Computed values

According to PBE, β-Ge₃N₄ (space group P6₃/m, No. 176) ([11̄00] axis strained by +2.25%, remaining dimensions unchanged) has an elastic strain energy of 5.147 meV/atom and a σ (uniaxial, tension positive) of 5.619 GPa.
According to rev-vdW-DF2, HfSSe (space group C2/m, No. 12) (remark: without LO-TO splitting) has a highest-frequency Γ mode without LO–TO splitting of 305 cm-1.